First-principles data

Compound  Space group  System  Method  Remark  Result
silicon (Si)  -  native Si interstitial next to Sb at a substitutional site, charge 0, spin 1/2, about Cs symmetry, nucleus: Si with 4 Si at 2.33 to 2.40 Å, 3.21 Å from the atom with the most spin, mean of 2 alike  PBEsol on HSE06 geometries  -  N↑ − N↓ in the atom's Voronoi cell 0.020 electrons
BF2* → BF* + F* on Ir(111)  -  -  harmonic transition-state theory on RPBE//rev-vdW-DF2  -  log10 of the rate constant of the forward reaction in s⁻¹ at 200 °C 1.1; log10 of the rate constant of the forward reaction in s⁻¹ at 300 °C 3.0; log10 of the rate constant of the forward reaction in s⁻¹ at 400 °C 4.4; log10 of the reverse reaction rate per site in s⁻¹ at unit coverages and 300 °C 9.6
gas-phase oxidative addition of Si2H6 to Rh(acac) to form Rh(SiH3)2(acac)  -  acac: acetylacetonate  PBE0-D3(BJ)//ωB97X-D3(BJ)  the same calculation in ωB97M-V missed its lab check on transition metals' reaction enthalpies; a ground state's spin is unsure; a species has a lower, rearranged form; the bond is only partly broken in the product  heat of reaction ΔH at 298 K -232.4 kJ/mol
gallium(III) nitride (GaN)  -  Ga vacancy next to an Y-on-Ga substitution, at the energy minimum of the migration path  r²SCAN  a rival form or path lies close; not checked against measurements  defect relaxation volume in charge state -3 at EF = E_VBM 11.8 Å^3; relaxation volume in charge state -3 with the Fermi level at the conduction band minimum -5.4 Å^3
hydroxylated α-cristobalite SiO2(101) with 4.9 single silanols per nm²  -  reaction OH* + MeSO3H → O3SMe* + H2O (surface group's replacement), 1.63 nm² simulation cell  ωB97M-V//r²SCAN+rVV10  not checked against measurements  precursor-state adsorption energy before reaction (negative = bound) -1.00 eV; reaction energy with both reactants and products at infinite separation -0.31 eV; E_rxn at the most stable site found (separated products vs. separated reactants) -0.36 eV; E_rxn with the gaseous product still adsorbed, relative to the separated reactants -0.83 eV; energy cost of desorbing the gaseous product from the surface 0.52 eV
e + PbCl4 → Cl + PbCl3+ + 2e (dissociative ionization, gas phase)  -  -  CCSD(T)//ωB97X-D3(BJ)  not checked against measurements  0 K thermochemical threshold energy 11.78 eV
IM2 along the aqueous-phase pathway for Si–N bond breaking by the HF2⁻ anion in the Si(NHSiH3)(NH2)2-NHSiH3 cluster model of silicon nitride  -  3 further explicit waters, etchant at 1 mol/L, associative path; at this point: adduct  B3LYP-D4/C-PCM  -  Si–N distance to the leaving group 1.840 angstrom; internuclear separation R(Si–F) of the new bond 1.733 angstrom; ∠(new ligand–central atom–leaving group) 90 deg
aluminum (Al)  Fm-3m  Si substituting for Al at an intrinsic stacking fault (ISF) on (111)  r²SCAN (VASP)  this method missed its lab check  change in fault energy per 1% of sites, estimated for a dilute random solid solution -2.8 mJ/m²